DFT results

HSE06 run on polar orthorhombic HfO2 in Pca21, #29, complex formed by Hf-site Zr and Hf-site Zr, charge -1, spin 1/2, about C1 symmetry, nucleus: Hf with 7 O at 2.05 to 2.21 Å, 3.4 Å from the atom with the most spin (remark: hardly checked against measurements for such a metal; the electron may be partly the host's own; the isotropic part lacks core polarization) finished: isotropic hyperfine coupling constant of ¹⁷⁷Hf = -4.73 MHz, dipolar ¹⁷⁷Hf hyperfine coupling constant T (A∥ = a_iso + 2T) = 0.81 MHz
HSE06 run on hafnon (HfSiO4), complex formed by Si-site Al and O-site N, charge +3, spin 1/2, about C1 symmetry, nucleus: Hf with 8 O at 2.00 to 2.41 Å, 3.29 Å from the atom with the most spin (remark: the isotropic part lacks core polarization) finished: isotropic hyperfine coupling constant of ¹⁷⁷Hf = 21.3 MHz, dipolar ¹⁷⁷Hf hyperfine coupling constant T (A∥ = a_iso + 2T) = 3.00 MHz
PBEsol on HSE06 geometries run on wurtzite AlN, complex formed by Al-site Hf and an interstitial H atom, charge +1, spin 1/2, about Cs symmetry, nucleus: Hf with 5 N at 2.03 to 2.92 Å and 1 H at 2.08 Å, part of the defect, 2.08 Å from the atom with the most spin (remark: this charge is never the stable one; the isotropic part lacks core polarization) finished: isotropic hyperfine coupling constant of ¹⁷⁷Hf = -11.8 MHz, dipolar ¹⁷⁷Hf hyperfine coupling constant T (A∥ = a_iso + 2T) = 12.1 MHz
r²SCAN on HSE06 geometries run on ordered Hf0.5Zr0.5O2 in Pc, #7, Hf-site Cr, polar orthorhombic phase, Hf and Zr in alternate (001) planes, charge -1, spin 3/2, about C1 symmetry, nucleus: Hf with 7 O at 2.04 to 2.26 Å, 3.43 Å from the atom with the most spin (remark: hardly checked against measurements for such a metal; the isotropic part lacks core polarization) finished: isotropic hyperfine coupling constant of ¹⁷⁷Hf = 1.94 MHz, dipolar ¹⁷⁷Hf hyperfine coupling constant T (A∥ = a_iso + 2T) = 0.17 MHz
DD-PBE0 on HSE06 geometries run on alpha-Al2O3, complex formed by Al-site Hf and an O vacancy, charge -1, spin 1, about C1 symmetry, nucleus: Hf with 5 O at 2.09 to 2.40 Å, part of the defect and with the most spin (remark: hardly checked against measurements for such a metal; the ground state is unsure; the orbital term is left out, and may be large; the isotropic part lacks core polarization) finished: isotropic hyperfine coupling constant of ¹⁷⁷Hf = 10.7 MHz, dipolar ¹⁷⁷Hf hyperfine coupling constant T (A∥ = a_iso + 2T) = 1.39 MHz